* Ge(110) surface with each topmost Ge atom bonded to one H atom, etch step (*Ge)(*GeH)2GeH + H2O(g) → (*Ge)(*GeH)GeH(OH) + *GeH2 (H2O breaking the Ge-Ge chain bond), supercell cross-section 1.36 nm²: r2SCAN+rVV10 (remark: this method missed its lab check on barriers) activation energy from the adsorbed state 1.83 eV, E(TS) − E(separated reactants) 1.68 eV, backward barrier 0.74 eV, effective barrier (largest energy rise from an earlier to a later state along the pathway) 1.83 eV
* amorphous InGaZnO4 (cooled at 270 K/ps), O atom (bonded to 3 Ga at 1.84 to 1.96 Å), defect-free, quenched sample 3: LAK on r2SCAN geometries (remark: such values missed their lab check; a learned potential made the glass) ¹⁷O quadrupolar coupling constant C_Q 6.20 MHz
* diamond cubic Si [Fd-3m], interstitial vanadium atom, charge 0, spin 5/2, about Td symmetry, nucleus: Si with 4 Si at 2.31 to 2.35 Å, 4.8 Å from the atom with the most spin, mean of 4 alike: HSE06 hybrid DFT (remark: the ground state is unsure; the isotropic part lacks core polarization) ²⁹Si isotropic hf coupling (Axx + Ayy + Azz)/3 -2.80 MHz, anisotropic part b of the silicon-29 hyperfine interaction (where A∥ = a + 2b) 0.01 MHz
* CoSi2 [Fm-3m], unsupported 1.84-nm-thick nanosheet with (111) faces, made, 18 atomic layers thick, terminated on each side by Si 0.77 Å above the next Co plane before relaxation, ordered top-side H adsorption at 8.2×10¹⁴ atoms/cm², [1-21] transport at 300 K: RPBE on rescaled r2SCAN geometries (remark: not checked against measurements) width-normalized ballistic conductance 16.1 G₀/nm, area-normalized ballistic conductance 0.667 ×10¹⁵ S/m², per-area ballistic conductance ratio (G/A)/(G/A)_bulk 0.836, (σ/τ)/(σ/τ)_bulk at equal constant τ 0.675, ballistic conductance ratio G/G_clean (same crystallographic direction) 0.839
* CHOH* → CH* + OH* on Al-terminated Al3Ta(110): optB88-vdW//rev-vdW-DF2 (remark: the same calculation in rev-vdW-DF2 missed its lab check) activation energy from the adsorbed reactant 0.02 eV
* Ta4N3 [I4/mmm], Mo_i migration, atomically ordered alloy: RPBE on r2SCAN geometries (remark: not checked against measurements; a lower path may be missing) migration barrier in all three dimensions 2.37 eV, dissolution energy of Mo at the rate-limiting saddle point (reference: bulk molybdenum) 10.26 eV
* β-Si3N4 [P6_3/m], As_i center: r2SCAN meta-GGA shortest As–N bond length, q = +3 2.38 Å, shortest As–N bond length, q = +2 2.46 Å, shortest As–N bond length, q = 0 2.15 Å, shortest As–N bond length, q = -1 2.15 Å, shortest As–Si bond length, q = -3 2.34 Å
* bare Ru(0001), band of the umbrella of CH3 bonded to N (mixed with the antisymmetric deformation of CH3 bonded to N; 2 modes per cell) at the reacting site before the step NMe2* + H* → HNMe2 (earlier: HNMe2 dissociates at a bond to H), 1.0 nm² cell: r2SCAN+rVV10 (remark: not checked against measurements) IR intensity per cell with the field normal to the surface 1.2 km/mol
* Co(0001) with 4.8 Br per nm² on its terrace, etch step *CoBr + *Br → CoBr2(g) (the Co is an adatom, and takes Br from the terrace), 0.84 nm² cell: r2SCAN+rVV10 (remark: not checked against measurements; the product is barely a minimum) ΔE_rxn before desorption of the products 0.01 eV
* baddeleyite-type hafnium oxide, technetium-for-hafnium substitution, most stable geometry for each charge state: r2SCAN meta-GGA (remark: the supercell may bias an open shell's anisotropy; not checked against measurements) slope of defect formation energy vs. (001) biaxial tensile strain, charge state +1, Fermi level at VBM 97 meV/%, slope of defect formation energy vs. tensile strain, uniaxial stress along [100], charge +1, Fermi level at the valence band edge 58 meV/%
* gas-phase reaction ZnMe(nBu) → ZnHMe + C4H8, C4H8: 1-butene: PBE0-D3(BJ) (remark: not checked against measurements) one-step activation enthalpy at 298 K 176.9 kJ/mol, single-step entropy of activation, ΔS‡, at 298 K and 1 bar -17 J/(mol K)
* gaseous TaH2F, name: fluorodihydridotantalum: binary-encounter-Bethe (BEB) theory on Hartree-Fock orbitals with an ωB97M-V threshold (remark: not checked against measurements; Hartree-Fock's electronic state may differ from DFT's) total electron ionization (EI) cross-section maximum 6.95 Å², E(σ_max) for electron-impact ionization 71 eV
* gaseous MgF(OH), name: fluoro(hydroxo)magnesium: ωB97M-V//ωB97X-D3(BJ) Mg 3s character of the added electron's orbital in the geometry-optimised anion 58 %, O 2p character of the added electron's orbital in the geometry-optimised anion 4 %, added-electron orbital character not attributable to occupied free-atom shells (geometry-optimized anion) 33 %, RMS orbital radius of the additional electron in the relaxed negative ion 2.7 Å
* the reaction H2* + I* → HI* + H* on N/Ti-terminated TiN(100): r2SCAN+rVV10//rev-vdW-DF2 (remark: not checked against measurements) reaction energy for separately adsorbed reactants and products 1.97 eV
* 4H-SiC [P63mc], Au on Si's site, on the 2b site with 4 C neighbours at a mean 1.89 Å: r2SCAN with HSE06 band edges zero-phonon line for hole capture in charge state -1 1.75 eV, reorganisation energy λ for hole capture by a centre of charge -1 0.23 eV, ⟨ħω⟩ (h⁺ capture, initial q = -1) 82 meV, lower-bound estimate of the Huang–Rhys parameter S for hole trapping in charge state -1 2.8, classical activation barrier to radiationless hole capture at a centre of charge -1 2.54 eV, 300 K emission peak width (FWHM) for capture of a VBM hole by the -1 charge state 0.34 eV
* InSb [F-43m], As substituting for In at an intrinsic stacking fault (ISF) on (111), in the q = 0 charge state: r2SCAN (VASP) (remark: not checked against measurements; the reference site may not be converged) segregation energy at the site closest to the fault plane (negative = bound) -0.037 eV